Task: estimate the PBE0 result for Lu2O3 (C2/m).
Answer: heat of formation -3.6 eV per atom
When Lu2O3 (Ia-3) is measured, the formation enthalpy is -1878.2 kJ/mol (298.15 K).

Q: What does r2SCAN meta-GGA give for Ca3LaSi4 (Pmm2)?
A: The heat of formation is -0.7 eV per atom.

Q: What does r2SCAN meta-GGA give for KNaSnSi3As6 (P-1)?
A: The heat of formation is -0.3 eV per atom.

Task: estimate the r2SCAN meta-GGA result for TaReB (Pmma).
Answer: heat of formation -0.6 eV per atom

Q: What does GGA-PBEsol give for LiTa4C4 (I4/m)?
A: The heat of formation is -0.5 eV per atom.

Q: What does r2SCAN+U give for ZnV2WO6 (R3)?
A: The heat of formation is -2.1 eV per atom.

Q: What does HSE06 hybrid DFT give for CaHfO3 (R3c)?
A: The heat of formation is -3.5 eV per atom.
Measurements on CaHfO3 (Pnma) find a formation enthalpy of -425.1 kcal/mol (298 K).

Task: estimate the r2SCAN+rVV10 result for Ag3PSe4 (I-42m).
Answer: heat of formation -0.1 eV per atom

Q: What does r2SCAN+U give for HfVO3 (R-3)?
A: The heat of formation is -3.1 eV per atom.

Task: estimate the HSE06 hybrid DFT result for LaZnPO (R-3m).
Answer: heat of formation -2.0 eV per atom

Task: estimate the r2SCAN meta-GGA result for AcGaN2 (P3_121).
Answer: heat of formation -1.0 eV per atom

Task: estimate the r2SCAN meta-GGA result for Ti2WB4 (Imm2).
Answer: heat of formation -0.9 eV per atom

Q: What does r2SCAN+rVV10 give for Al2Te5 (I4/m)?
A: The heat of formation is -0.4 eV per atom.

Q: What does HSE06 hybrid DFT give for AlSi3C3N (P3m1)?
A: The heat of formation is -0.6 eV per atom.

Task: estimate the r2SCAN meta-GGA result for Al15Si4 (I-43d).
Answer: heat of formation 0.2 eV per atom

Task: estimate the HSE06+D3 result for LiHg2GaSe4 (I-42m).
Answer: heat of formation -0.7 eV per atom

Task: estimate the r2SCAN meta-GGA result for NaSc2O3 (P-3m1).
Answer: heat of formation -3.1 eV per atom

Q: What does r2SCAN meta-GGA give for Li2YScGe2 (P-4m2)?
A: The heat of formation is -0.5 eV per atom.

Task: estimate the r2SCAN+U result for Gd3Ni2TaO9 (P2_1/c).
Answer: heat of formation -3.0 eV per atom

Q: What does r2SCAN meta-GGA give for ZnAl2SnN4 (I-4)?
A: The heat of formation is -0.8 eV per atom.

Task: estimate the GGA-PBEsol result for CoNiSi4 (P4/mmm).
Answer: heat of formation -0.6 eV per atom

Task: estimate the HSE06 hybrid DFT result for MgCdSnGeP4 (I-4).
Answer: heat of formation -0.3 eV per atom

Task: estimate the vdW-DF3-opt2 result for HfTe5 (Cmcm).
Answer: heat of formation -0.4 eV per atom

Task: estimate the r2SCAN meta-GGA result for W3ReC4 (P-6m2).
Answer: heat of formation -0.1 eV per atom